CaCl2 (space group P-3m1); PBE+D3(BJ); bulk modulus K: 17 GPa
GaAl6BAs8 (space group P3m1); MACE-MPA-0 (machine-learned potential); bulk modulus K: 79 GPa
TiZrSi2 (space group Pm); MACE-MPA-0 (machine-learned potential); bulk modulus K: 147 GPa
Pt2GeSi (space group Pmma); PET-OMat-S (machine-learned potential); bulk modulus K: 156 GPa